Computed values

CaSn3O4, sheet, +2% biaxial strain in its plane by HSE06@PBE (remark: doubtful) → ionisation energy 5.68 eV
Pt3TeSSe4, nanosheet, +1.6% uniaxial strain along the shortest lattice vector by GGA-PBE (remark: doubtful) → ionisation energy 5.82 eV
Mo2SeS3, nanosheet, biaxial in-plane strain ε = +0.8% by PW91 → ionisation energy 5.74 eV
GeSb2Se4, nanosheet by HSE06@PBE (remark: doubtful) → ionisation energy 5.07 eV
LaTe2I2, nanosheet, in the HfTe2I2 lattice by HSE06@PBE → ionisation energy 5.71 eV
Sn6MgZnO8, nanosheet, biaxial in-plane strain ε = +1% by GGA-PBEsol (remark: doubtful) → ionisation energy 4.86 eV
MoW3Se8, sheet by GGA-PBEsol → ionisation energy 5.20 eV
GeTe, sheet by WC → ionisation energy 4.19 eV